Task: estimate the CCSD(T)//ωB97X-D3(BJ) result for O⁻ formation from gaseous SnOI2 by electron-induced ion-pair dissociation, leaving a rearranged SnI2⁺ fragment (remark: not checked against measurements).
Answer: thermodynamic energy threshold E_thr at 0 K 10.03 eV

Q: What does B2GP-PLYP-D3(BJ)//ωB97X-D3(BJ) give for the gas-phase ion-pair formation e⁻ + CHFClI → CFClI⁺ + H⁻ + e⁻ (remark: not checked against measurements)?
A: The thermodynamic energy threshold E_thr at 0 K is 11.31 eV.

Q: What does hybrid DFT (HSE06) give for Ag interstitial migration in wurtzite zinc monoxide (path: the lowest for long-range travel within one plane, charge +1) (remark: a rival form or path lies close; not checked against measurements)?
A: The minimum eigenvalue of ΔPij = Pij(saddle) − ⟨Pij(ground state)⟩, averaged over orientations, P being the elastic dipole tensor (positive for expansion) is 2.0 eV, the intermediate principal value of the saddle-point elastic dipole tensor relative to the orientation-averaged ground state (positive = expansive) is 2.9 eV and the max. principal value of the migration dipole tensor, transition state minus orientational average of the ground state (> 0 for expansion) is 3.0 eV.

Task: estimate the scalar-relativistic r²SCAN result for a pair of neutral Cr and Se atoms in vacuum (Cr → Se (at rest), vs. E_lab, classical scattering on the repulsive part of V(r), lowest state found) (remark: not checked against measurements).
Answer: nuclear contribution to the stopping cross section at 166 eV 303 eV Å², nuclear contribution to the stopping cross section at 498 eV 560 eV Å², nuclear contribution to the stopping cross section at 1658 eV 957 eV Å² and nuclear contribution to the stopping cross section at 4975 eV 1430 eV Å²

Task: estimate the r²SCAN+rVV10 result for one Kr atom in ZrO2 glass (solute at rest in its lowest-energy site in one amorphous cell, centred 1.62 Å from the nearest atom of the solute-free host, minimum solute–host separation r(Kr–O) = 2.70 Å) (remark: a learned potential made the glass; bonds of the glass change).
Answer: guest harm. vib. freq. (highest, glass fixed) 200 1/cm, 2nd highest harmonic vibrational wavenumber of the guest in the rigid glass 120 1/cm and harmonic vibrational frequency of the guest's 3rd highest mode with the glass atoms frozen 110 1/cm

Task: estimate the r²SCAN on HSE06 geometries result for an Al vacancy defect in alpha-aluminum(III) oxide in R-3c (charge -2, spin 1/2, about C1 symmetry, nucleus: O with 4 Al at 1.86 to 2.04 Å, 2.5 Å from the atom with the most spin).
Answer: net unpaired spin inside the atomic Voronoi polyhedron 0.123 electrons

Q: What does r²SCAN+rVV10 give for the reaction O-H* + HfCl4 → O-HfCl3* + HCl at a full inhibitor layer of butylphosphonic acid (bound by BuPO3H2 + OH* → PC4H10O3* + H2O; 3.3 per nm²) on amorphous HfO2 with 6.7 OH per nm² (1.19 nm² cell) (remark: one patch of a glass that a learned potential made)?
A: The length of the reacting H–Cl bond in the transition-state structure is 1.31 Å, the length of the reacting Hf–O bond in the transition-state structure is 2.05 Å, the length of the reacting O–H bond in the transition-state structure is 1.87 Å and the length of the reacting Hf–Cl bond in the transition-state structure is 2.81 Å.

Q: What does transition-state theory on rev-vdW-DF2//r²SCAN+rVV10 give for tetrakis(dimethylamido)hafnium adsorbed on a full inhibitor layer of trimethoxy(phenyl)silane (bound by SiPh(OMe)3 → SiC9H13O3* + ½ H2; 1.3 per nm²) on clean (110) surface of tungsten (lateral cell area 1.48 nm², under 10 Pa of gas) (remark: not checked against measurements; with estimated vibrations)?
A: The log10 θ_mol,eq (fractional, non-reactive) at 250 °C is -7.1.

Q: What does RPBE ΔSCF on r²SCAN+rVV10 geometries give for a C atom (bonded to 2 H and 2 C; one of 2 alike) of gaseous (di-sec-butylamino)silane (SiH3(NsBu2)) (free gas-phase molecule)?
A: The C 1s XPS binding energy on the vacuum scale with single-line experimental calibration is 290.21 eV and the EB(C 1s) − EB(C 1s of C bonded to 4 H in gas-phase CH4) is -0.63 eV.

Q: What does RPBE//rev-vdW-DF2 give for isomerization of the cyclic adsorbate cyclo[CCHCHCHCH]* to ring-opened CHCHCHCHC* on Ru(0001) (remark: not checked against measurements)?
A: The ΔEr (each adsorbed species calculated separately) is -0.83 eV.

Task: estimate the ωB97X-D3(BJ) result for the gas-phase reaction Al(CH3CH(CH3)O)(CH3)2 + SiH3NHSiH3 → Al(CH3CH(CH3)O)(N(SiH3)2)(CH3) + CH4 (second reactant: a molecular model of an imide bridge; surface modeled: silicon nitride).
Answer: bond length r(Al–C) (reactant 1, reacting bond) 1.95 Å, Al-C Mayer BO (reacting bond, reactant 1) 1.08, Hirshfeld atomic charge on aluminum in reactant 1 0.61 e, internuclear distance of the reacting H–N bond in the second reactant 1.01 Å and BO_Mayer(H–N) of the reacting bond in reactant 2 0.91

Task: estimate the ωB97M-V/SMD//B3LYP-D4 result for the aqueous cleavage of the Si-Si bond of SiH(OH)-SiH2 in the ring SiH(OH)(SiH2)4 (a cluster model of amorphous silicon) by water (in neat water with 3 additional explicit waters, direct route without adduct formation) (remark: this method missed its lab check).
Answer: electronic energy of the entrance-channel complex relative to the separated-reactant asymptote -37.9 kJ mol⁻¹, electronic energy of the first transition state relative to the separated reactants (Si-O forms, Si-Si breaks and H transfer) 34.1 kJ/mol, relative electronic energy of the bond-cleaved intermediate with a new group on the central atom (separated reactants as zero) 11.9 kJ mol⁻¹, electronic energy of the second transition state (2 hydrogen transfers) with respect to the isolated reactants 34.2 kJ mol⁻¹ and ΔEel(separated reactants → product complex) -134.8 kJ mol⁻¹

Task: estimate the DFT (r2SCAN) result for an In atom (bonded to 4 O; 2.81 Å from the defect) at interstitial H (charge +1; as a hydroxyl; nearest metals In at 2.6 Å, In at 2.6 Å, In at 2.8 Å, In at 2.8 Å and In at 3.5 Å) in In2O3 in the amorphous phase (remark: such values missed their lab check, which had only other elements; a learned potential made the glass).
Answer: quadrupole coupling constant C_Q of ¹¹⁵In 187 MHz and electric field gradient asymmetry parameter 0.67

Q: What does hybrid DFT (HSE06) give for the complex formed by P incorporated on the Si sublattice and B incorporated on the Si sublattice in alpha-quartz silicon(IV) oxide (charge -1, spin 1/2, about C1 symmetry, nucleus: O with 1 B at 1.49 Å and 1 P at 1.60 Å, 1.6 Å from the atom with the most spin) (remark: this charge is never the stable one)?
A: The smallest-magnitude principal value of the ¹⁷O hyperfine tensor is -56.3 MHz, the ¹⁷O A-tensor eigenvalue of intermediate magnitude is -58.4 MHz, the ¹⁷O A-tensor eigenvalue of largest magnitude is -162 MHz and the core-polarization contribution to the ¹⁷O isotropic hyperfine coupling constant is 27.1 MHz.

Q: What does rev-vdW-DF2 give for AlH3Cl* → AlH3* + Cl* on Al/Sc-terminated Al3Sc(111) (remark: this method puts whole depositions too far uphill)?
A: The ΔEr (each adsorbed species calculated separately) is -0.41 eV.

Task: estimate the transition-state theory on r²SCAN+rVV10 (no better than guessing on published processes) result for the initial uptake of (cyclopentadienyl)trimethoxohafnium with no inhibitor on pair of bare Cu(111) and, as its reference, amorphous TiO2 with 4.1 OH/nm² (gas-phase precursor at a pressure of 10 Pa) (remark: this method missed its lab check on sticking probabilities; first steps on ideal surfaces, not a film's selectivity; one patch of a glass that a learned potential made; the limits are for a further step that takes 1 s or no time; this approach missed its lab check on selectivity; uptake on TiO2 may be too high).
Answer: lower bound on log10(r_uptake on Cu(111) / r_uptake on TiO2) at 150 °C -1.7, lower bound on log10(r_uptake on Cu(111) / r_uptake on TiO2) at 250 °C -5.2, lower bound on log10(r_uptake on Cu(111) / r_uptake on TiO2) at 350 °C -6.6, upper bound on log10 of the uptake-rate ratio, Cu(111) to TiO2, at 150 °C -0.2, upper bound on log10 of the uptake-rate ratio, Cu(111) to TiO2, at 250 °C -1.4 and upper bound on log10 of the uptake-rate ratio, Cu(111) to TiO2, at 350 °C -2.4

Q: What does optB88-vdW//rev-vdW-DF2 give for the reaction Rh(CH2CHCH2)3(g) + Al(CH3)3(g) + 7/3 H2(g) → RhAl(s) + 29/9 CH3CHCH2(g) + 7/3 CH4(g) (remark: this method missed its lab check, putting depositions too far uphill)?
A: The reaction energy (electronic) is -5.31 eV, the Gibbs reaction energy at 200 °C, all gases at 1 bar each is -5.90 eV, the Gibbs reaction energy at 300 °C, all gases at 1 bar each is -6.10 eV and the Gibbs reaction energy at 400 °C, all gases at 1 bar each is -6.28 eV.

Task: estimate the DFT (r2SCAN) result for wz-AlN:Mg,Zr with 16.7% Mg and 16.7% Zr as percentages of all cation sites (zero stress, one Al32Mg8Zr8N48 SQS supercell, coherent switching path through the planar layered-hexagonal structure) (remark: not checked against measurements).
Answer: transition-state energy for polarization switching, relative to the initial polar state 116.2 meV per formula unit, total energy change on polarization reversal with the dopant configuration frozen -5.7 meV per formula unit and Ps = ΔP/2 along the c axis 115.2 μC cm⁻²

Task: estimate the HSE06 + transition-state theory with a kT/h prefactor result for regular Si–Si pair bond in the near-interface region of Si4O5N2 on Si(001) (0.1 Å into the amorphous Si4O5N2 from interface 2, total charge 0, reaction: Si-Si + HF → Si-F + H-Si) (remark: one path at one site in one model; the reactants have a lower arrangement; not checked against measurements).
Answer: base-10 logarithm of the zero-point-corrected forward rate in s⁻¹ at 125 °C -5.0 and base-10 logarithm of the zero-point-corrected forward rate in s⁻¹ at 400 °C 2.6

Task: estimate the transition-state theory on ωB97M-V//r²SCAN+rVV10 result for HfCl4 adsorbed on a full inhibitor layer of butylamine (bound by BuNH2 → C4H11N*; 1.7 per nm²) on amorphous Si3N4 with 4.3 NH2 and 4.3 NH per nm² (1.16 nm² cell) (remark: not checked against measurements; one patch of a glass that a learned potential made; the slab has a lower form; with estimated vibrations).
Answer: Arrhenius activation energy of molecular desorption at 250 °C 2.59 eV, log10(k_des/s⁻¹) for molecular desorption at 150 °C -12.1, log10(k_des/s⁻¹) for molecular desorption at 250 °C -6.2 and log10(k_des/s⁻¹) for molecular desorption at 350 °C -2.2

Task: estimate the DFT (r2SCAN) result for the complex formed by an O vacancy defect and Hf incorporated on the In sublattice in indium gallium zinc oxide (InGaZnO4) in P2/m (with cation ordering, the In site having 6 O at 2.19 Å on average and the O site 1 Ga + 3 In at 2.15 Å on average, spin moment 1 μB at charge +2 and 0 μB at charge +1, metastable form taken at charge +1) (remark: one charge is never the lowest (negative U); the pair isn't bound at some charges).
Answer: total mass-weighted distortion ΔQ (+2/+1) 4.19 amu^½ Å and maximum atomic displacement between charge states +2 and +1 0.23 Å

Task: estimate the r²SCAN+rVV10 result for NH3 adsorbate on the clean (111) surface of gold (not dissociated, surface concentration 0.86E14 cm-2) (remark: the real surface's reconstruction is left out).
Answer: shortest bond from adsorbate N to surface Au 2.33 Å and largest-magnitude change in N-H bond length on adsorption (signed) 0.000 Å

Q: What does rev-vdW-DF2 give for an adsorbate layer of AlCl on Al3Ta(110) with Al termination (A = 1.4 nm²) (remark: not checked against measurements)?
A: The ΔE_ads per adsorbate (mean, 4.3 nm^-2, negative = exothermic) is -1.93 eV, the ΔE_ads per adsorbate (mean, 5.7 nm^-2, negative = exothermic) is -1.94 eV, the ΔE_ads per adsorbate (mean, 8.6 nm^-2, negative = exothermic) is -1.92 eV, the ΔE_ads per adsorbate (mean, 10.0 nm^-2, negative = exothermic) is -1.80 eV and the ΔE_ads per adsorbate (mean, 12.9 nm^-2, negative = exothermic) is -1.41 eV.

Task: estimate the TASK result for interstitial H near the interface of HfO2/SiO2 on Si0.75Ge0.25(001) strained to Si (0.4 Å into the Si0.75Ge0.25 from interface 4, the lower (001) face of Si0.75Ge0.25 against SiO2, bonded to 2 Si at charge +1, bonded to 1 Si at charge -1) (remark: one site in one model; a metastable level in HSE06; the same calculation in HSE06 missed its lab check).
Answer: (+1/0) charge transition level above the VBM of Si0.75Ge0.25 0.63 eV